Calculated properties

clean 2×1-reconstructed Si(001) surface, band of the antisymmetric deformation of SiH3 bonded to C (mixed with the umbrella of SiH3 bonded to C; 2 modes per cell) at the reacting site after the step SiH4(g) → SiH3* + H* (at the two atoms of one dimer (bare Si and bare C)), computational cell 2.4 nm² in area by rev-vdW-DF2 (remark: not checked against measurements; the product may have lower forms) => I_IR per cell (E ⊥ surface) 0.0 km/mol
a-SiO2 (4.1 OH/nm²), band of the Si-O stretch of OH bonded to Si (mixed with the motion of the slab's own bonds; the higher in wavenumber of 2 such; one mode per cell) at the reacting site before the step O-H* + Si2Cl6 → O-Si(SiCl3)Cl2* + HCl (SiCl3 = trichlorosilyl), computational cell 1.5 nm² in area by rev-vdW-DF2 (remark: not checked against measurements; one small patch, and a learned potential made the glass) => I_IR per cell (E ⊥ surface) 48 km/mol
Si3N4(0001) (β phase, clean surface), band of the rock of CH3 bonded to C (mixed with the rock of CH2 bonded to C and N; the 4th highest in wavenumber of 4 such; one mode per cell) at the reacting site after the step Hf(NEtMe)4 → Hf(NEtMe)3* + NEtMe*, computational cell 1.5 nm² in area by GGA-PBEsol (remark: not checked against measurements; the product may have lower forms; rough, from few k-points) => IR intensity per cell summed over both in-plane directions 1.7 km/mol